First-principles data

1. BPS₃ in R-3: r2SCAN+rVV10 density 2.40 g/cm³, energy above competing phases -25 meV/atom, cohesive energy 4.20 eV/atom
2. Nb₄TlS₂ in I4/mmm: DFT (r2SCAN) magnetic moment 0.00 μB per atom
3. CrVO5 in P21/m: r2SCAN+U+rVV10 largest atomic moment 0.78 μB, magnetisation 0.00 T, lead of parallel spins over the best other order -37 meV per magnetic atom
4. Cs₂Cd₂AsBr₃ in P-4m2: r2SCAN+rVV10 density 4.78 g/cm³, energy above competing phases 36 meV/atom, cohesive energy 2.72 eV/atom
5. Li6MgTe4 in P-4m2, (100) surface: DFT (r2SCAN) surface energy 0.38 J/m²
6. NaMnW₂O₈ in P-1: DFT (r2SCAN) magnetic moment 0.00 μB per atom
7. Nb in Im-3m, (110) surface: DFT (r2SCAN) work function 4.58 eV; vs measured: work function = 4.33 eV ((110) face, photoelectric)
8. Ta₆In₃C₄ in R3m: DFT (r2SCAN) shear modulus 113 GPa, Young's modulus 283 GPa
9. YNb₄C₅ in C2/m: DFT (r2SCAN) magnetic moment 0.00 μB per atom
10. Mg₂Zn₁₆P₆Se₉ in F222: r2SCAN+rVV10 shear modulus 37 GPa, Young's modulus 95 GPa
11. Al2Si4O10(O2) in P-1: r2SCAN+rVV10 shear modulus 40 GPa, Young's modulus 98 GPa
12. Sc5ZrN4 in P63/mmc, (10-18) surface: r2SCAN+rVV10 work function 3.47 eV
13. YScN₂ in R-3m, (10-14) surface: band alignment in G0W0 (on r2SCAN's bands) ionisation energy by G0W0 at the most stable face 4.13 eV, electron affinity by G0W0 3.11 eV
14. Cs₅Ba₄Nb₄O₁₆ in Cmmm, (010) surface: r2SCAN+rVV10 surface energy 0.07 J/m²
15. cubic MgZrF₆: DFT (r2SCAN) bulk modulus 82 GPa
16. Li₂Sr₃B₂₆ in Cmmm: r2SCANh calculated band gap 0.90 eV
17. AlGe in P-1, dilute Ga solute: DFT (r2SCAN) heat of solution of Ga 0.05 eV, heat of solution of Ga at saturation 0.05 eV, change of volume by one atom of Ga 0.0 Å³, excess of the heat at saturation over that from the element 0.00 eV
18. KRhTe in P4/nmm: r2SCAN+rVV10 volume 26.3 Å³ per atom
19. SrB5C2N2H3 in Pc: hybrid DFT (HSE06) magnetic moment 0.00 μB per atom
20. CsSc₁₀Hf₄S₂₄ in P2/m: r2SCAN+rVV10 bulk modulus 25 GPa
21. Ti₃Ta₂Re₄Pd in P4/mmm, (100) surface: DFT (r2SCAN) surface energy 2.94 J/m²
22. Ba4Sb2O in Pcca: DFT (r2SCAN) electronic permittivity by r2SCAN 7.31
23. La₄Pd₆O₁₉ in I23, (310) surface: DFT (r2SCAN) surface energy 1.43 J/m²
24. TaAu₂ in P4/nmm, (001) surface: DFT (r2SCAN) surface energy 0.80 J/m²
25. In₂Ti₂O₇ in Fd-3m: DFT (r2SCAN) formation energy -2.54 eV per atom
26. Al₂GeO₅ in Cc: DFT (r2SCAN) density 4.75 g/cm³, energy above competing phases 28 meV/atom, cohesive energy 5.87 eV/atom
27. CaMg₇B₁₆ in P6/mmm, single calcium impurity atom: DFT (r2SCAN) heat of solution of the dopant 0.11 eV, heat of solution of the dopant at saturation 2.03 eV, change of volume by one atom of the dopant 7.4 Å³, binding energy of the dopant with a vacancy 0.20 eV
28. KTi₂As₂O in I4/mcm: DFT (r2SCAN) formation energy -1.54 eV per atom
29. LiCa₆LaTi₈O₂₄ in Pm: DFT (r2SCAN) formation energy -3.42 eV per atom
30. Ga16RhSn6TaO40 in P1: r2SCANh volume 11.8 Å³ per atom
31. CsY₃Te₄ in R-3m, (01-18) surface: r2SCAN+rVV10 work function 2.74 eV
32. CoFe₃N₄ in P-43m: DFT (r2SCAN) density 5.52 g/cm³, energy above competing phases 78 meV/atom, cohesive energy 4.78 eV/atom, states at Fermi level 0.23 per eV per atom